DFT-r2SCAN predicts that cubic Ba2NiUO6 (barium nickel uranium oxide) [Fm-3m] (remark: the magnetic order is undecided) has a net magnetic moment of 0.00 μB/atom.
DFT-PBE predicts that Li4(HF2)F3 [P-6m2] has a density of 2.42 g/cm³ and a cohesive energy of 4.13 eV/atom.
a learned potential, harmonic, on a structure that the potential relaxed and DFT didn't gives orthorhombic Rb2Ag2ZrS4 (rubidium silver zirconium sulfide) [C222] (element: Rb) a lowest optical phonon at Γ (negative if imaginary) by a learned potential of 32 cm⁻¹, a highest phonon at Γ without the LO shift by a learned potential of 378 cm⁻¹, a lowest phonon among the waves that double the cell (negative if imaginary) by a learned potential of 22 cm⁻¹, a most imaginary phonon (negative, or 0 if there is none) by a learned potential of 0 cm⁻¹, a top of the phonon spectrum by a learned potential of 401 cm⁻¹ and a mean phonon frequency by a learned potential of 157 cm⁻¹.
DFT-HSE06 predicts that orthorhombic Cs3(NO2)2(N3) [Imm2] has a volume of 26.5 Å³/atom.